Calculated properties

Compound  Space group  Case  Functional  Remark  Result
hexagonal Mg3Pt5B  #193  (30-31) surface plane  r2SCAN  perhaps lowered by a distortion  surface energy per unit area 1.15 J m-2
triclinic VRu3Ir2  #1  (110) surface plane  r2SCAN  -  surface energy per unit area 3.01 J m-2
monoclinic Cs2Mg25H52  #12  -  r²SCAN+rVV10  -  average surface energy of the equilibrium crystal shape 0.29 J m-2; Wulff area fraction of the main facet family 66 %; flatness of the Wulff construction 3.53; elongation of the Wulff polyhedron 1.01; sphericity of the equilibrium crystal shape 0.68; nanoparticle formation energy (size 5 nm) -0.236 eV atom⁻¹
rhombohedral PbMg(BO3)2  #148  -  r2SCAN  -  volume 10.1 Å^3/atom